Computed values

Task: estimate the rev-vdW-DF2 on r2SCAN+rVV10 geometries result for the reaction Ca-O + NH3 → Ca-NH2 + H-O of one molecule with one Ca-O bond in amorphous CaMgSi2O6 (at one 2.36 Å bond picked as typical, with the attacked Ca bonded to 6 O, and the leaving O to 1 Si, 1 Mg and 1 Ca at angles of 104° and 129° to the bond) (remark: the same calculation in r2SCAN+rVV10 missed its lab check on reaction energies; a learned potential made the glass; other bonds change too; the search is unsure in glasses with a metal; the attacked bond doesn't fully break).
Answer: reaction energy relative to the gas-phase molecule and the pristine glass (negative = exothermic) 1.87 eV

Task: estimate the r2SCAN meta-GGA result for a Ga atom (bonded to 4 O; 3.73 Å from the defect) at an O vacancy (charge 0; the missing O was bonded to 4 In; nearest metals In at 1.8 Å, In at 2.1 Å, In at 2.3 Å, In at 2.7 Å and Ga at 3.7 Å) in amorphous In-Ga oxide (In:Ga = 2:1) (remark: not checked against measurements; a learned potential made the glass; with the core hole its sign may differ).
Answer: initial-state contribution to the Ga 1s binding energy shift from the average over Ga atoms in the defect-free film -0.35 eV and defect-induced initial-state shift in the Ga 1s binding energy of the same atom 0.04 eV

Task: estimate the r2SCAN + Landauer transport result for Mo at the Σ9 (221)[1-10] symmetric tilt grain boundary in fcc Rh (substituting for Rh, 1.15 solute atoms per nm²) (remark: this method missed its lab check on pure metals' clean boundaries; may not be converged).
Answer: RA_doped − RA_clean 0.046 fΩ m², Sharvin-corrected specific resistance 0.450 fΩ m², average reflection probability R 50.4 % and Landauer conductance per unit area 1.120 ×10¹⁵ S/m²

Q: What does HSE06 (partly with r2SCAN force constants) + T-matrix and Boltzmann transport give for platinum at an interstitial site in 4H-silicon carbide [P6_3mc, No. 186] (4H, charge state 0, Nd = 1×10²⁰ cm⁻³, 300 K, single-mode relaxation-time approximation) (remark: the same calculation in r2SCAN missed its lab check; from a small supercell, whose images affect the defect strongly)?
A: The phonon frequency at 50% thermal conductivity accumulation is 4.6 THz and the phonon mean free path Λ corresponding to a normalized cumulative thermal conductivity of 50% is 83 nm.

Q: What does DFT (PBEsol) give for the band of the bend of OH bonded to Ge (one mode per cell) at the reacting site after the step H2O(g) → OH* + H* (at neighbouring atoms of two dimers in one row (bare Ge and bare Ge)) on bare Si(001)-2×1 (2.4 nm² supercell) (remark: the product may have lower forms)?
A: The harmonic vibrational frequency is 883 cm⁻¹.

Task: estimate the HSE06 ΔSCF on r2SCAN+rVV10 geometries result for a surface Si atom (bonded to 3 N, and to N of the adsorbate; 0.3 Å below the adsorbate-free surface's top heavy atom) beside intact adsorbed N2H4 on pristine (0001) facet of β-phase Si3N4 (surface coverage 0.67 nm⁻²) (remark: its lab check passed, but had no case like this; the surface is metastable, as it has a lower form).
Answer: Si 2p3/2 binding energy (referenced to the vacuum level of the adsorbate-free surface, calibrated to one measured line) 106.86 eV and XPS chemical shift of Si 2p3/2 from the substrate component 0.05 eV

Task: estimate the DD-RSH-CAM result for selenium-site iodine in triclinic Ge4SeS3 [P-1, No. 2] (ordered alloy) (remark: this method missed its lab check).
Answer: trap level Et − Ev (−1/+1) 1.40 eV and trap depth Ec − Et (−1/+1) 0.17 eV

Q: What does PBEsol on HSE06 geometries give for tin-site aluminum adjacent to tin-site gallium in tetragonal rutile stannic oxide (charge -1, spin 1/2, about Cs symmetry, nucleus: Sn with 6 O at 2.04 to 2.19 Å, 2.19 Å from the atom with the most spin)?
A: The N↑ − N↓ in the atom's Voronoi cell is -0.006 electrons.